Calculated properties

[r2SCAN shifted to the HSE06 gap] MgNa2Se4Zr (space group P2/m, No. 10): calculated energy difference ΔE (absorption onset minus band gap) = 0.07 eV, direct absorption onset at α = 10 μm⁻¹ = 2.76 eV, direct absorption coefficient at 589 nm = 1.6 per μm, ideal solar cell efficiency for a 0.5 μm thick absorber with direct absorption only = 27.9 %
[DFT-r2SCAN] Ge2Rh2Tm (space group I4/mmm, No. 139): modulus of elasticity in shear = 68.3 GPa, Young's modulus = 178 GPa, ν = 0.30, volumetric mass density = 10.1 g/cm³, bulk modulus B = 151 GPa, elastic anisotropy (universal index) = 0.23
[DFT-r2SCAN] NaCl3 (space group Pnma): cell volume per atom = 23.9 Å³ per atom
[DFT-r2SCAN] Sc2ZrZn (space group P4mm): d_NN(Sc–Zn) = 2.87 angstrom, d_NN(Zr–Zn) = 2.93 angstrom, d_NN(Sc–Zr) = 3.17 angstrom
[DFT-r2SCAN] Ga6Ir4La (space group P-6m2, No. 187): calculated band-gap energy (incl. SOC) = 0.00 eV
[DFT-r2SCAN] Fe2RhSi (space group P4mm, No. 99): Re(ε) at 633 nm = -2.4, imaginary dielectric function ε_2(633 nm) = 22
[DFT-r2SCAN] RhScZn2 (space group I4/mmm, No. 139): n(Sc 3d) per atom summed over filled states = 2.1, occupied Sc 3d band center relative to the Fermi level = -2.77 eV, n(Rh 4d) per atom summed over filled states = 8.6, occupied Rh 4d band center relative to the Fermi level = -2.79 eV, n(Zn 3d) per atom summed over filled states = 9.9, occupied Zn 3d band center relative to the Fermi level = -7.74 eV
[DFT-r2SCAN] In5La9S21 (space group R3, No. 146): energy offset between the first and second valence bands = 0.02 eV